Simulation summary

compound; space group; system; theory; remark; result
Y4Po3Te; Pm-3m; -; rev-vdW-DF2; -; bulk modulus B 59 GPa
Ti2AlC MAX phase; P63/mmc; Se substituting for C, 1 in 8; HSE06; -; near-Fermi-level density of states (DOS, window half-width ≈ 0.4 eV) 0.331 states/eV per atom
Bi3Sc8AsTe4; R-3m; -; BEEF-vdW; -; near-Fermi-level density of states (DOS, window half-width ≈ 0.4 eV) 0.569 states/eV per atom
Co3WTi2Ge3 (010); Amm2; 5.2 Å thick; HSEsol; doubtful; vacuum work function 3.97 eV
PdCoFeMn (110); P4mm; 7.7 Å thick; PBEsol; -; total magnetic moment per atom 2.03 μ_B/atom
WVGe4 (110); P4/mmm; 9.3 Å thick; PBEsol+DMFT; -; "long-time d-shell moment in the paramagnet (maximum over sites) 1.829 μB; largest unscreened (instantaneous) d-shell local moment 2.570 μB"
Pd5Zn; P-62m; (10-10) surface, 4.1 Å film; r2SCAN; -; vacuum work function 4.47 eV
NiPdGe; P31m; -; HISS; -; near-Fermi-level density of states (DOS, window half-width ≈ 0.4 eV) 0.187 states/eV per atom